MgO (magnesium oxide) (space group P4₂/mnm), (100) surface plane, 11.1 Å slab by r2SCAN+D4 (remark: doubtful: it includes the strain energy of another functional's geometry) => specific surface energy 1.1 J/m^2; vs observed: MgO (NaCl type, Fm-3m): surface energy = 1.15 J/m² ((100) face)
InAlS₃ (space group R3̄), (101̄0) surface plane, 3.7 Å slab by LDA (remark: doubtful: it includes the strain energy of another functional's geometry) => specific surface energy 0.4 J/m^2
ordered W₀.₅Mo₀.₅Si₂ (space group C2/m), (100) surface plane, 7.8 Å slab by RPBE (remark: doubtful: it includes the strain energy of another functional's geometry) => specific surface energy 2.2 J/m^2
Fe2GaN (space group P21), (100) surface, 4.1 Å film by PBEsol => specific surface energy 1.4 J/m^2
MnP-type PdGe (space group Pnma), (010) surface, 3.6 Å film by PBEsol (remark: doubtful: it includes the strain energy of another functional's geometry) => specific surface energy 1.2 J/m^2
NiFe (space group C2/m), (100) surface plane, 12.3 Å slab by PBE => specific surface energy 2.0 J/m^2
ZrCuInBi (space group P4/nmm), (100) surface plane, 8.4 Å slab by MACE-MPA-0 (machine-learned potential) => specific surface energy 0.4 J/m^2
beta-gallium oxide (space group C2/m), (100) surface plane, 5.9 Å slab by MACE-MPA-0 (machine-learned potential) => specific surface energy 0.4 J/m^2
Ca3Au (space group Pnma), (010) surface, 9.7 Å film by LDA (VWN) (remark: doubtful: it includes the strain energy of another functional's geometry) => specific surface energy 0.6 J/m^2
wurtzite boron phosphide, (101̄0) surface plane, 11.0 Å slab by PBE+D3(BJ) (remark: doubtful: it includes the strain energy of another functional's geometry) => specific surface energy 1.9 J/m^2
ordered In₀.₅Ga₀.₅S (space group Pmn2₁), (100) surface plane, 7.6 Å slab by PBEsol => specific surface energy 0.5 J/m^2
Pt₂Rh (space group P3̄m1), (0001) surface plane, 13.6 Å slab by PBE => specific surface energy 1.4 J/m^2
SrBiSbO₆ (space group P312), (112̄0) surface plane, 8.2 Å slab by PET-OMat-S (machine-learned potential) => specific surface energy 1.0 J/m^2
θ-alumina, (100) surface plane, 17.4 Å slab by PBE => specific surface energy 0.6 J/m^2; vs observed: Al2O3 (phase not stated): mean surface energy = 0.905 J/m² (face)
ordered Zr₀.₅Ti₀.₅Ge (space group Amm2), (010) surface plane, 7.7 Å slab by PBE => specific surface energy 1.5 J/m^2
ordered NiGe₀.₅Si₀.₅ (space group P2₁/m), (010) surface plane, 3.4 Å slab by PBE => specific surface energy 1.4 J/m^2